First-principles data

Fe2Bi2O7 (space group C2/m) was studied in r²SCAN (remark: doubtful), where its energy of formation equals -1.13 eV per atom.
Ga2AlP3 (space group No. 119) (P = 4.5 GPa) was studied in LMBJ, where its calculated smallest direct gap equals 2.491 eV.
Pd3Al (space group No. 127) was studied in HSE06, where its density of states within about 0.4 eV of the Fermi level equals 0.327 states/eV per atom.
Sc2Co3Ga (space group R-3m) (-1% uniaxial strain along [1-100]) was studied in HSE06 (remark: without LO-TO splitting), where its top optical phonon equals 365 cm⁻¹.
LiZrRuBi (space group F-43m) (on the lattice of LiZrRuSb) was studied in HSE06, where its calculated band gap equals 1.54 eV.
Within PBEsol, Y6Pd2LiHg3 (space group No. 107) (remark: without LO-TO splitting) is found to have a top optical phonon of 323 cm⁻¹.
Na2H2Cl3F (space group No. 6) was studied in r2SCAN+D3(BJ)-ATM, where its mean electronic relative permittivity equals 2.289 and its long-wavelength refractive index (mean over directions) equals 1.513.
Within MACE-MPA-0 (machine-learned potential), MnNi7 (space group Fm-3m) (-2.25% biaxial strain in the (001) plane) (remark: without LO-TO splitting) is found to have a top optical phonon of 300 cm⁻¹.